* CoGa5Hf [P4/mmm, No. 123]: r2SCAN reflectance at 450 nm 50 %, reflectance at 550 nm 47 %, reflectance at 633 nm 53 %, reflectance at 650 nm 54 %
* CaGe3Rh [Cmmm, No. 65]: r2SCAN reflectance at 450 nm 43 %, reflectance at 550 nm 39 %, reflectance at 633 nm 43 %, reflectance at 650 nm 45 %
* Mn2V3 [P4/mmm, No. 123]: r2SCAN reflectance at 450 nm 50 %, reflectance at 550 nm 51 %, reflectance at 633 nm 50 %, reflectance at 650 nm 50 %
* AlNiPt2 [P4/mmm, No. 123]: r2SCAN reflectance at 450 nm 61 %, reflectance at 550 nm 65 %, reflectance at 633 nm 64 %, reflectance at 650 nm 63 %
* GdTl3 [Pm-3m]: r2SCAN reflectance at 450 nm 62 %, reflectance at 550 nm 72 %, reflectance at 633 nm 73 %, reflectance at 650 nm 73 %
* AlGa2Sc2 [Fdd2, No. 43]: r2SCAN reflectance at 450 nm 44 %, reflectance at 550 nm 49 %, reflectance at 633 nm 57 %, reflectance at 650 nm 58 %
* CaIrSb [Pnma, No. 62]: r2SCAN reflectance at 450 nm 37 %, reflectance at 550 nm 39 %, reflectance at 633 nm 51 %, reflectance at 650 nm 53 %
* Ba2MgNiIn6 [R-3m]: r2SCAN reflectance at 450 nm 60 %, reflectance at 550 nm 61 %, reflectance at 633 nm 68 %, reflectance at 650 nm 69 %
* Al4Br4La5 [I4/mcm, No. 140]: r²SCAN+rVV10 reflectance at 450 nm 43 %, reflectance at 550 nm 48 %, reflectance at 633 nm 43 %, reflectance at 650 nm 43 %
* Ca2NiRh3Sb4 [P-4m2]: r2SCAN reflectance at 450 nm 36 %, reflectance at 550 nm 46 %, reflectance at 633 nm 51 %, reflectance at 650 nm 52 %
* Al2Ni3Zn2 [R-3m, No. 166]: r2SCAN reflectance at 450 nm 42 %, reflectance at 550 nm 61 %, reflectance at 633 nm 69 %, reflectance at 650 nm 69 %
* Cu2NiSn [P4/mmm, No. 123]: r2SCAN reflectance at 450 nm 49 %, reflectance at 550 nm 56 %, reflectance at 633 nm 58 %, reflectance at 650 nm 59 %